r²SCAN+U run on Eu2Mo3O12 (C2/c) finished: bulk modulus K = 72 GPa
r2SCAN run on Fe3Co4Zn (P4/mmm) finished: bulk modulus K = 191 GPa
r2SCAN run on BaY2F8 (C2/m) finished: bulk modulus K = 89 GPa
r²SCAN+rVV10 run on Sr3AlSb2P (Cmce) finished: bulk modulus K = 42 GPa
r2SCAN run on NaLaTa2O7 (Imma) finished: bulk modulus K = 162 GPa
r²SCAN+rVV10 run on BaGe3 (P63/mmc) finished: bulk modulus K = 37 GPa
r²SCAN+rVV10 run on BaCa2Ru2O7 (Cmc21) finished: bulk modulus K = 167 GPa
r2SCAN run on TaRh4Zn2 (Cmmm) finished: bulk modulus K = 195 GPa